Calculated properties

HISS run on lanthanum yttriate [C2/m] (remark: doubtful: the cell and its end members may not have kept one structure) finished: energy of mixing from La2O3 and Y2O3 in the P-3m1 structure = 30.47 meV/atom